Simulation summary

[GGA-PBE] 15R-SiC (R3m), B substituting for C (site 2 of 5), 1 in 20: calculated max. energy gap near E_F = 1.302 eV, calculated highest occupied to lowest unoccupied eigenvalue gap = 0.000 eV [measured: undoped SiC (15R, R3m): band gap 3.05 eV (indirect, exciton gap)]
[r²SCAN] monoclinic ordered In0.25Ga0.25Al0.5Sb (Cm, #8), Te on the Sb site (next to 3 Al and 1 In), x_Te = 25%: calculated max. energy gap near E_F = 0.575 eV, calculated highest occupied to lowest unoccupied eigenvalue gap = 0.000 eV
[PBE+rVV10L] 2H-MoS2, W on the Mo site, 1-in-8 doping, with +1.5% equibiaxial strain parallel to (0001): calculated max. energy gap near E_F = 0.718 eV, calculated highest occupied to lowest unoccupied eigenvalue gap = 0.718 eV
[PBE0] trigonal GaP (P3m1, #156), Pb on the Ga site, 1/18 substitution (remark: doubtful): calculated max. energy gap near E_F = 0.980 eV, total spin moment per cell = 1 μ_B [measured: undoped GaP (zincblende, F-43m): band gap 2.27 eV (300 K, indirect)]
[HSE] HfSSe, neutral missing Hf atom in a sheet, 36-atom supercell: calculated max. energy gap near E_F = 1.181 eV, calculated highest occupied to lowest unoccupied eigenvalue gap = 0.195 eV
[GGA-PBEsol] trigonal InGa3Al2N6 (P3m1, #156): calculated max. energy gap near E_F = 1.020 eV, calculated highest occupied to lowest unoccupied eigenvalue gap = 1.020 eV
[GGA-PBEsol] cubic CaCl2 (Fm-3m, #225), neutral missing Ca atom, 24-atom supercell: calculated max. energy gap near E_F = 4.686 eV, calculated highest occupied to lowest unoccupied eigenvalue gap = 0.000 eV [measured: undoped CaCl2 (Pnnm): band gap 10.5 eV (single crystal, XPS and quantum yield)]
[PBE0@PBE] β-Sn3N4 (P63/m), Ge substituting for Sn, 1 in 12: calculated max. energy gap near E_F = 2.082 eV, calculated highest occupied to lowest unoccupied eigenvalue gap = 2.082 eV [measured: undoped Sn3N4 (γ, spinel, Fd-3m): band gap 1.55 eV]